Simulation summary

Calculations on K3AsSe4 (#62) with r²SCAN+rVV10 yield an occupation n_3p per K atom of 6.0, a mean energy of the filled potassium 3p states measured from the valence band edge of -13.21 eV, an occupation n_4s per As atom of 1.5, a mean energy of the filled arsenic 4s states measured from the valence band edge of -12.10 eV, an occupation n_4p per As atom of 2.9 and an occupation n_4p per Se atom of 4.8.
With r²SCAN, we obtain for YCoBN (#129) a bulk modulus B_0 of 207 GPa.
With r²SCAN + SOC, we obtain for Na3LiBe2H8 (#164) a spin splitting of the valence band of 0.00 meV, a valence-band spin-splitting coefficient α of 0.00 eV Å, a spin splitting Δ_CB of 0.00 meV and a conduction-band spin-splitting constant α of 0.00 eV Å.
Calculations on Fr2PdS2 (Immm) with r²SCAN + SOC yield a spin splitting of the valence band of 0.00 meV, a valence-band spin-splitting coefficient α of 0.00 eV Å, a spin splitting Δ_CB of 0.00 meV and a conduction-band spin-splitting constant α of 0.00 eV Å.
With r²SCAN+rVV10, we obtain for BaSrIrSi (#160) an imaginary part of the interband dielectric function at 3 eV of 5.9 and an imaginary part of the interband dielectric function at 5 eV of 3.4.
With r²SCAN, we obtain for Cs2Pd(SO4)2 (#2) an electron effective mass along [100] of 3.2 m_e.
With HSE, we obtain for Cs3LiV2Cl9 (#12) a computed smallest direct gap of 0.58 eV.
Calculations on Mg2PdGa2 (#12) with r²SCAN yield a C11 of 122 GPa, a C12 of 57.1 GPa, a C13 of 56.2 GPa, a C22 of 91.0 GPa, a C23 of 68.5 GPa and a C33 of 87.7 GPa.
Calculations on K2SrCd2S4 (C2/m) with r²SCAN+rVV10 yield an electron effective mass m* of 0.32 m_e.
With r²SCAN, we obtain for Cr2FeNi9 (#123) a Fermi-level density of states of 0.96 per eV per atom.
With r²SCAN, we obtain for CaMg3Ir (#11) an occupation n_5d per Ir atom of 8.8 and an Ir 5d-band center vs. E_F (occupied states) of -2.03 eV.
With r²SCAN, we obtain for CaHf15O31 (#1) a mean Bader basin volume V_Bader of Ca of 11.9 Å3, a mean Bader basin volume V_Bader of Hf of 10.0 Å3 and a mean Bader basin volume V_Bader of O of 12.2 Å3.